Computed values

| crystal | symmetry | system | functional | remark | DOS within ~0.2 eV of EF [states/eV per atom] |
|---|---|---|---|---|---|
| HfAuAl | P-6m2 | (11-20) surface, 4.4 Å film | r²SCAN | - | 0.903 |
| rhombohedral Ru2Co2NiAl5 | R-3m | - | MS-B86bl | - | 0.189 |
| tetragonal Hf5Ru4Co | P4/mmm | (110) face, 4.5 Å slab | HSE | - | 0.451 |
| trigonal Pt3Bi4Te2 | P31m | - | GGA-PBEsol | - | 0.390 |
| monoclinic V2MoSe6 | C2/m | - | OFR2 | doubtful | 0.349 |
| orthorhombic NbRu2NiAl2 | Amm2 | (010) face, 6.3 Å slab | HSE | - | 0.464 |
| Mg3La3PdIn2 | - | (10-10) film, about 13 Å thick (on the ordered crystal's own axes) | r²SCAN | - | 1.028 |
| rhombohedral Y4RuIr2 | R-3m | (0001) face, 15.5 Å slab | GGA-PBEsol | - | 0.545 |